Simulation summary

Crystal, Symmetry, Method, Remark, Result
antiperovskite Mg3NBi, -, r²SCAN, -, hole effective mass mh* harmonically averaged over directions 0.161 m_0
Tl5Br3I2, "C2/m, #12", PBEsol, doubtful, hole effective mass mh* harmonically averaged over directions 0.404 m_0
Lu2AlInO6, "P21/c, #14", r2SCAN+rVV10, doubtful, hole effective mass mh* harmonically averaged over directions 2.631 m_0
Mg2CdZn3S6, "P3m1, #156", LDA, doubtful, hole effective mass mh* harmonically averaged over directions 0.627 m_0
MgCdHg2S4, "P3m1, #156", PBEsol, -, hole effective mass mh* harmonically averaged over directions 0.168 m_0; polycrystalline shear modulus in the Voigt-Reuss-Hill approximation 16.39 GPa; Young's modulus E in the Hill approximation 45.02 GPa; stiffness matrix element C11 83.33 GPa; stiffness matrix element C12 51.88 GPa
K3BiF6, "R3, #146", r²SCAN, doubtful, hole effective mass mh* harmonically averaged over directions 7.018 m_0
elpasolite Rb2NaAlF6, Fm-3m, PBEsol, doubtful, hole effective mass mh* harmonically averaged over directions 4.243 m_0
CdSbO2Cl, P21/m, PBEsol+D3(BJ), -, hole effective mass mh* harmonically averaged over directions 1.115 m_0
CaAg2S2, I4/mmm, MS1, -, hole effective mass mh* harmonically averaged over directions 0.509 m_0
Na2HgSiS2Se2, "C2, #5", r²SCAN, -, hole effective mass mh* harmonically averaged over directions 1.243 m_0
Cs4KNaAt6, "C2/m, #12", r²SCAN, doubtful, hole effective mass mh* harmonically averaged over directions 1.355 m_0
LaGaOSe2, "Pbcm, #57", PBEsol, doubtful, hole effective mass mh* harmonically averaged over directions 0.440 m_0